Computed values

Task: estimate the r2SCAN+rVV10 result for Ru on graphene (one adsorbed atom) (remark: this method missed its lab check on metal adatoms).
Answer: adsorption energy from the free atom (negative if bound) -1.402 eV

Task: estimate the HSE06+rVV10 on r2SCAN+rVV10 geometries result for one Cd atom on free-standing pristine monolayer 1T-SnS2 (where it lands, in a periodic sheet of 48 atoms).
Answer: highest filled level relative to the vacuum (on the atom's side) -5.44 eV and lowest empty level relative to the vacuum (on the atom's side) -4.57 eV

Q: What does B2GP-PLYP-D3(BJ)//ωB97X-D3(BJ) give for the NH₂⁻ + TaO(NH₂) fragmentation channel in DEA to gaseous TaO(NH₂)₂ (remark: not checked against measurements)?
A: The thermochemical threshold energy at 0 K is 4.04 eV.

Task: estimate the hybrid DFT (HSE06) result for O interstitial in 3:1:2 (In:Ga:Zn) amorphous In-Ga-Zn oxide (site forming a peroxide O–O dimer in charge state 0, first O bound to In (2.15, 2.17 Å), second to Zn (2.00 Å) and In (2.26 Å), Fermi energy at the conduction band edge, with respect to ½O₂) (remark: a learned potential made the glass; not checked against measurements, and a related check on crystals missed; one site in one model).
Answer: formation energy (charge 0) 1.21 eV and formation energy (charge -2) -0.52 eV

Task: estimate the rev-vdW-DF2 result for RhF5 adsorbed on Al/Rh-terminated RhAl(110) (remark: this method missed its lab check).
Answer: adsorption energy (negative if bound) -7.18 eV and formation energy (against Rh(s), HF(g) and H2(g)) -0.58 eV

Task: estimate the r2SCAN ΔSCF on r2SCAN+rVV10 geometries result for a surface Al atom (bonded to 5 O; 1.4 Å below the adsorbate-free surface's top heavy atom) beside intact adsorbed TaCl5 on hydroxylated α-Al₂O₃ (0001) facet with bridge-bonded OH at a surface concentration of 15.3/nm² (at a coverage of 0.73/nm²) (remark: its lab check passed, but had no case like this; its calibration, in a metal, may not carry over; a bond of the surface opens).
Answer: core-level Al 2p3/2 binding energy (from the vacuum level of the adsorbate-free surface, calibrated to one measured line) 77.96 eV

Task: estimate the r2SCAN ΔSCF on r2SCAN+rVV10 geometries result for an O atom (in O3Ru; bonded to Ru, and to Ti of the surface; one of 3 alike) of the adsorbed product of the step RuO4 → RuO3* + O* on clean TiN(100) (at a coverage of 0.86/nm²) (remark: not checked against measurements; may be in another magnetic state; the product may have lower forms).
Answer: core-level O 1s binding-energy shift (relative to O bonded to Ru in gaseous RuO4, after adding the adsorbate-free surface's work function) -7.33 eV, initial-state part of the O 1s shift (relative to O bonded to Ru in gaseous RuO4, after adding the adsorbate-free surface's work function) -4.37 eV and final-state (screening) part of the O 1s shift (relative to O bonded to Ru in gaseous RuO4, after adding the adsorbate-free surface's work function) -2.96 eV

Q: What does HISS + transition-state theory with r2SCAN prefactors give for interstitial hydrogen in low-density amorphous InGaZnO₄ (4.75 g/cm³) (site-averaged) (remark: a learned potential made the glass; not checked against measurements)?
A: The log10 of the lowest-barrier hop's rate per second (charge +1, the proton moves to another O, at 100 °C) is 2.6, the log10 of the lowest-barrier hop's rate per second (charge +1, the proton moves to another O, at 250 °C) is 5.4 and the log10 of the lowest-barrier hop's rate per second (charge +1, the proton moves to another O, at 400 °C) is 7.1.

Q: What does rev-vdW-DF2 give for OH on Co/Si-terminated CoSi(100)?
A: The net Bader charge on the adsorbate is -0.77 e, the work function change on adsorption (one adsorbate per 1.17 nm²) is -0.10 eV and the highest harmonic wavenumber of the adsorbate is 3595 cm-1.

Q: What does DFT (PBEsol) give for perovskite (BaTiO₃)_8 containing 1 substitutional Mg at Ba positions (fully relaxed, space group P4mm, pseudocubic a ≤ b ≤ c, single-domain response at constant strain, 0 K) (remark: the same calculation in r2SCAN+rVV10 missed its lab check; the cell is polar, so this may be a frozen ferroelectric's response)?
A: The mean static permittivity is 128, the static permittivity along a is 183, the static permittivity along b is 183 and the static permittivity along c is 20.0.

Q: What does hybrid DFT (HSE06) give for a Si dangling bond (backed by three Si, a centre of the Pb family) near the interface of Si(110) with a SiO₂ interlayer beneath HfO₂ (0.9 Å below the upper SiO₂/Si(110) interface (interface 1), in the Si) (remark: one site in one model)?
A: The net spin moment (charge state -1) is 0.00 μB, the length of the Si atom's shortest bond, to Si (charge state -1) is 2.307 Å and the intrinsic atomic orbital (IAO) charge of the Si atom (charge state -1) is -0.36 e.

Task: estimate the transition-state theory on r2SCAN+rVV10 result for an isolated Cu adatom on W(110) with 25% Sb in the top layer (remark: not checked against measurements; a lower route may have been missed; the added element's arrangement is assumed; the prefactor is assumed, and may be tenfold off).
Answer: rate per path of exchange with a surface atom (25 °C) 0.0013 s⁻¹, rate per path of exchange with a surface atom (100 °C) 1.6 s⁻¹, rate per path of exchange with a surface atom (250 °C) 5600 s⁻¹ and rate per path of exchange with a surface atom (400 °C) 500000 s⁻¹

Task: estimate the ωB97M-V/C-PCM//B3LYP-D4 result for the aqueous cleavage of the Si-C bond of SiF-CH2 at a corner of the cage Si4(CH2)6, whose other corners bear H (a cluster model of SiC) by water (extra explicit H2O: 3, medium: pure water, mechanism: associative) (remark: this method missed its lab check).
Answer: Gibbs energy barrier at 25 °C (largest rise from the reactants or any minimum reached first) 201.7 kJ/mol and log10 of the Eyring rate per bond in s⁻¹ (25 °C, in pure water) -22.6

Q: What does r2SCAN ΔSCF on r2SCAN+rVV10 geometries give for an N atom (bonded to 5 Mo of the surface) of reacted NF3 (split into N (on Mo) and 3 × F (on Mo)) on Mo(110)-(2×1) with 0.5 ML of O in threefold hollow sites (at a coverage of 0.89/nm²) (remark: its lab check passed, but had no case like this; other products may be lower)?
A: The core-level N 1s binding energy (from the Fermi level, calibrated to one measured line) is 397.33 eV.

Task: estimate the PBE0-D3(BJ)//ωB97X-D3(BJ) result for the protolytic elimination of CH₃CHCH₂ from Co(CH₂CHCH₂)(CO)₃ + CH₃OH to form Co(CH₃O)(CO)₃ in the gas phase (remark: the same calculation in ωB97M-V missed its lab check on transition metals' reaction enthalpies).
Answer: reaction enthalpy at 298 K 38.0 kJ/mol

Q: What does hybrid DFT (HSE06) give for an O vacancy with added F near the interface of amorphous Al2O3 on amorphous InGaZnO4 (1.2 Å into the amorphous Al2O3 from interface 1) (remark: one site in one model; shallow levels aren't counted; includes a wider rearrangement of the stack)?
A: The stable charge across the gap of amorphous InGaZnO4 is 1 e.

Task: estimate the DFT (r2SCAN) result for an O atom (bonded to 2 In and 2 Zn; 3.15 Å from the defect) at an O vacancy (charge +2; the missing O was bonded to 3 In and 1 Zn; nearest metals Zn at 2.1 Å, In at 2.4 Å, In at 2.6 Å, In at 2.7 Å and Zn at 2.8 Å) in amorphous oxide of In and Zn in the atomic ratio 1:1 (remark: not checked against measurements; a learned potential made the glass; without the cell's charged background, about 0.2 eV higher per unit of positive charge; with the core hole its sign may differ).
Answer: initial-state O 1s binding-energy shift (relative to its element's mean in the defect-free film) 0.20 eV and initial-state O 1s binding-energy shift (relative to the same atom without the defect) 0.25 eV

Q: What does harmonic transition-state theory on RPBE//rev-vdW-DF2 give for the reaction N(CH3)2* → CH3NCH2* + H* on Si-terminated tetragonal MoSi2(112) precovered with 1.6 N(CH3)2 per nm² (in-plane cell area 1.24 nm²)?
A: The log10 of the forward rate constant in s⁻¹ (200 °C) is 1.1, the log10 of the forward rate constant in s⁻¹ (300 °C) is 3.1, the log10 of the forward rate constant in s⁻¹ (400 °C) is 4.6 and the log10 of the backward rate constant in s⁻¹ (300 °C, per site at unit coverages) is 6.3.

Q: What does rev-vdW-DF2 give for the reaction N(CH3)2* → CH3NCH2* + H* on Si-terminated ZrSi2(021) (axes c < a < b)?
A: The C-H distance in the transition state (breaking bond) is 1.78 Å, the magnitude of the transition state's imaginary frequency (rigid slab) is 297 cm-1, the net Bader charge on the adsorbate in the transition state is -1.36 e and the zero-point correction to the forward barrier is -0.20 eV.

Q: What does rev-vdW-DF2 on r2SCAN+rVV10 geometries give for the reaction Si-O + NH3 → Si-NH2 + H-O of one molecule with one Si-O bond in F-doped silicon oxide (SiOF) with 7 at.% F (amorphous Si₃₆F₈O₆₈ model) (one site selected for a low-lying transition state and product, d(Si–O) = 1.63 Å, ∠Si–O–Si = 123°, attacked Si with 4 O neighbors, leaving O with 2 Si) (remark: barely checked against measurements; the glass is a bond-switching model; other bonds change too; probably about 0.2 eV too low, to judge by coupled cluster on molecules; includes the molecule's move from another atom, where it may react more easily)?
A: The activation barrier (from the molecule's lowest state beside the bond) is 0.72 eV.

Task: estimate the transition-state theory on rev-vdW-DF2//r2SCAN+rVV10 result for the reaction O-H* + SiH2I2 → O-SiHI2* + H2 (first ligand exchange) on OH-terminated α-cristobalite SiO₂(101) with 4.9 OH nm⁻² as single silanols (in-plane supercell area of 1.63 nm²) (remark: r2SCAN+rVV10 missed its lab check on barriers).
Answer: log10 of the rate of crossing the barrier in s⁻¹ (from the gas at 1 Torr, per free site, 100 °C) -12.2, log10 of the rate of crossing the barrier in s⁻¹ (from the gas at 1 Torr, per free site, 200 °C) -9.7, log10 of the rate of crossing the barrier in s⁻¹ (from the gas at 1 Torr, per free site, 300 °C) -8.0, log10 of the rate of crossing the barrier in s⁻¹ (from the gas at 1 Torr, per free site, 400 °C) -6.8, log10 of the rate constant of crossing the barrier in s⁻¹ (from the adsorbed state, 100 °C) -6.2 and log10 of the rate constant of crossing the barrier in s⁻¹ (from the adsorbed state, 200 °C) -2.4

Task: estimate the rev-vdW-DF2 result for solid C12H24Si3 (SMILES C[Si](C)(C)C#C[Si](C)(C)C#C[Si](C)(C)C) (molecular crystal, space group Fdd2, 2 formula units per primitive cell).
Answer: mean Si-C bond length 1.864 Å, shortest intermolecular C-H contact 2.70 Å, shortest intermolecular H-H contact 2.41 Å and shortest intermolecular C-C contact 3.56 Å

Q: What does rev-vdW-DF2//r2SCAN+rVV10 give for the reaction HF(g) → HF(surface, split or whole) on reconstruction of the F-bearing fluorinated (-111) facet of m-ZrO₂, after HF adsorption (4.5 molecules nm⁻²) (surface area of 1.33 nm² per cell) (remark: not checked against measurements; a rebuilt layer, which a real surface needn't reach)?
A: The mean reaction energy (from zero up to this coverage) is -0.92 eV and the mean reaction energy (from 3.0 per nm² up to this coverage) is -1.20 eV.

Q: What does HSE06 ΔSCF on r2SCAN+rVV10 geometries give for an In atom (in CH3In; bonded to C, and to N and Ga of the surface) of reacted InMe3 (split into CH3In (on Ga and N), CH3 (on N) and CH3 (on Ga)) on clean GaN(10-10) (at a coverage of 1.01/nm²) (remark: not checked against measurements; other products may be lower)?
A: The core-level In 3d5/2 binding-energy shift (relative to In bonded to 3 C in gaseous InMe3) is -0.62 eV.

Q: What does ωB97X-D3(BJ) give for gaseous Ga(acac)⁻ (doublet, anion of: (acetylacetonato)gallium)?
A: The Hirshfeld charge on the Ga atom is 0.02 e, the Hirshfeld charge on the acetylacetonato ligand is -1.02 e, the Hirshfeld spin population on the Ga atom is 0.01 and the Hirshfeld spin population on the acetylacetonato ligand is 0.98.

Task: estimate the optB88-vdW//rev-vdW-DF2 result for CH₃NCH₂* → CH₃NCH* + H* on Co(0001) (remark: not checked against measurements).
Answer: reaction energy (each species adsorbed separately) -0.38 eV

Task: estimate the r2SCAN+rVV10 result for one triplet O2 molecule in porous organosilicate glass (SiCOH) with two methyl groups to three Si (modelled as Si27C18O45H54) (at one cell's bottleneck, centred 2.79 Å from the nearest atom of the undisturbed glass, closest contact O to H 2.81 Å, at the transition state) (remark: the glass is a bond-switching model; the search can miss sites where the gas takes an electron or reacts; the top is approximate, as no saddle converged).
Answer: harmonic wavenumber of the guest with the glass held still (highest mode) 1640 cm-1, harmonic wavenumber of the guest with the glass held still (2nd highest mode) 50 cm-1 and harmonic wavenumber of the guest with the glass held still (3rd highest mode) 40 cm-1

Task: estimate the r2SCAN+rVV10 result for the ligand transfer F* + TiCl4 → Cl* + TiFCl3, which hands Cl to the added Zr atom (originally bonded to 6 F) on (100) surface of β-ZrF₄ with one ZrF₄ unit added (surface area of 1.54 nm² per cell).
Answer: zero-point correction to the adsorption energy before reaction 0.04 eV and zero-point correction to the reaction energy (from the separated reactants to the separated products) 0.00 eV

Task: estimate the ωB97M-V/SMD//B3LYP-D4 result for aqueous Si(OH)2-NH in the ring Si(OH)2NH(SiH2NH)2 (starting species, no attack yet on the dash-marked bond).
Answer: Si-N Wiberg bond order (bond to the leaving group) 0.77, intrinsic atomic orbital charge on the central Si 1.85 e, intrinsic atomic orbital charge on the leaving N -1.21 e, HOMO energy -9.532 eV and LUMO energy (may be a diffuse state) 0.694 eV

Q: What does PBE0-D3(BJ)//ωB97X-D3(BJ) give for dissociative electron ionisation of an isolated BF₂(OH) molecule giving neutral BF(OH), F⁺ and 2 outgoing electrons (remark: not checked against measurements)?
A: The thermochemical threshold energy at 0 K is 24.49 eV.

Q: What does PBEsol + Boltzmann transport with a constant mean free path give for SrPdTl2 (Cmcm) (r2SCAN structure, axes a < c < b) (remark: the same calculation in r2SCAN missed its lab check; a component's sign depends on the scattering that is assumed)?
A: The ordinary weak-field Hall coefficient at 295 K (negative if electron-like) (field along a) is -2.31 ×10⁻¹⁰ m³/C, the ordinary weak-field Hall coefficient at 295 K (negative if electron-like) (field along b) is -0.561 ×10⁻¹⁰ m³/C, the ordinary weak-field Hall coefficient at 295 K (negative if electron-like) (field along c) is -1.67 ×10⁻¹⁰ m³/C and the ordinary weak-field Hall coefficient at 295 K (negative if electron-like) (averaged over directions) is -1.51 ×10⁻¹⁰ m³/C.

Task: estimate the scalar-relativistic r2SCAN result for a two-atom system of uncharged Ge and Br in free space (stationary Br atom bombarded by Ge at the stated lab energy, classical treatment, repulsive wall only, lowest state found) (remark: not checked against measurements).
Answer: nuclear stopping cross section (at 191 eV) 388 eV Å², nuclear stopping cross section (at 573 eV) 714 eV Å², nuclear stopping cross section (at 1909 eV) 1320 eV Å² and nuclear stopping cross section (at 5727 eV) 2060 eV Å²